Simulation summary

We ran SevenNet-l3i5+D3(BJ) (machine-learned potential) on InAlO3 [Cm] and found that its lowest optical phonon at the zone centre (negative if imaginary) is 91.33 cm⁻¹.
We ran MACE-MPA-0 (machine-learned potential) on W2MoSi6 [C2/m] and found that its shear modulus (Hill average) is 192.8 GPa, its Young's modulus (Hill average) is 473.3 GPa, its Poisson's ratio (Hill average) is 0.227, its longitudinal speed of sound in a polycrystal is 7.960 km/s, its transverse speed of sound in a polycrystal is 4.729 km/s and its elastic Debye temperature is 654.3 K.
When VOS [Pmn21] is calculated with vdW-DF, the density of states within about 0.2 eV of the Fermi level is 0.462 states/eV per atom, the spin polarisation near the Fermi level is 44.21 % and the largest spin moment on one atom is 0.909 μB.
We ran PBEsol on RhPt3Al6 [P3m1] and found that its volume is 16 Å³ per atom.